Formula  System  Functional  Remark  Result
freestanding (110)-oriented rutile SnO₂ (P42/mnm) film 4 cation layers thick  2×1 surface unit cell, area 43 Å², NH₃ adsorbed on both sides, 2 on each  r2SCAN+rVV10  not checked against measurements; sensitive to the arrangement of H; the k-mesh can miss a band edge  EA (bulk band edge, mean of both faces) 3.81 eV
anatase TiO₂ (101) (bulk I41/amd, free-standing slab, 6 cation layers)  2×1 cell, bare, 1 Ce_Ti per 39 Å² cell, dopants in the middle layers  one-shot HSE06 on r2SCAN+rVV10 orbitals and geometries  not checked against measurements; one-shot gaps come out too wide in this compound; the k-mesh can miss a band edge  electron affinity of the surface with the higher vacuum level 4.00 eV; electron affinity (E_vac − EC), lower-E_vac surface 3.96 eV; calculated energy gap (counting any surface states) 4.4 eV
a free-standing (-111) film of 6 cation layers cut from monoclinic (P21/c) HfO2  bare, doped with 1 Be for Hf and 1 O vacancy per 44 Å² cell, dopants in the second cation layer  one-shot HSE06 on r2SCAN+rVV10 orbitals and geometries  not checked against measurements; includes a move of the O vacancy to the surface; the k-mesh can miss a band edge  dopant-side electron affinity 1.84 eV
isolated slab with 4 metal-atom layers built from bulk ferroelectric Pca21 Hf₀.₅Zr₀.₅O₂ in the (101) orientation  c-axis polarization, plane-by-plane Hf/Zr alternation, 1×2 surface supercell, 1 extra O²⁻ on the positive surface and as many missing from the negative surface per 74 Å²  r2SCAN+rVV10  not checked against measurements; it may have no barrier to the lower form; only metastable; the k-mesh can miss a band edge  electron affinity (EA) based on the bulk conduction band edge, on the face with negative polarisation charge 2.42 eV
a free-standing (-111) film of 6 cation layers cut from monoclinic (P21/c) HfO2  bare, doped with 2 Gd for Hf and 1 O vacancy per 44 Å² cell, dopants in the second cation layer  r2SCAN+rVV10  not checked against measurements; includes a move of the O vacancy to the surface; the k-mesh can miss a band edge; 4f levels left out  dopant-side electron affinity 2.21 eV; calculated energy gap (counting any surface states) 4.3 eV
a free-standing (10-10) film of 9 cation layers cut from α (corundum, R-3c) Ga2O3  indexed on a 5.0 × 5.0 × 13.4 Å cell, bare  one-shot HSE06 on r2SCAN+rVV10 orbitals and geometries  not checked against measurements; the k-mesh can miss a band edge  EA (bulk band edge, mean of both faces) 4.03 eV
free-standing ZrO₂ slab (parent phase: non-polar orthorhombic Pbcn, orientation: (011), cation layers: 7)  indexed with a = 5.0 Å, b = 5.6 Å, c = 5.2 Å, no adsorbates  HSE06 on r2SCAN+rVV10 geometries  not checked against measurements; the Pbcn crystal isn't quite a minimum; it may have no barrier to the lower form; only metastable; the k-mesh can miss a band edge  mean electron affinity of the two faces 1.44 eV